crystal, symmetry, system, method, result
tetragonal Al7AgBa2, #99, -, r²SCAN, net transport spin polarization along the majority-spin direction 0.00 %; smallest principal value of the plasma frequency tensor 2.92 eV; max. eigenvalue of the ωp tensor 4.11 eV; resistivity–mean free path product 22.7 10⁻¹⁶ Ω m²; best-axis resistivity scaling figure of merit ρ0 × λ 19.3 10⁻¹⁶ Ω m²; resistivity times electron mean free path along the axis where the product is largest 35.1 10⁻¹⁶ Ω m²
Ag2BeSiSe4, I-4, -, "the study of doping limits (r²SCAN+rVV10, against HSE06's band edges)", n-type pinning energy below the CBM 1.25 eV; EF − EV at the p-type doping limit 0.03 eV
MgRu5Ga6, Immm, (112) surface, r²SCAN, E_vac − EF 4.21 eV
orthorhombic Na3YC3O9, #40, -, r²SCAN+rVV10, crystal density 3.02 g cm⁻³; E_hull (compound itself excluded from the hull) -15 meV per atom; cohesive energy 5.72 eV per atom
orthorhombic VZn2O4(110) slab, #74, -, RPBE, DFT-RPBE adsorption energy E_ads of N 2.55 eV
gamma-brass Cd8Au5(310) slab, -, -, r²SCAN, surface energy per unit area 0.73 J/m²
orthorhombic Pt2Tc, #71, -, r²SCAN, bulk modulus 287 GPa
rhombohedral HfMgN2, #166, NM calculation, r²SCAN, volume per atom 11.2 A^3/atom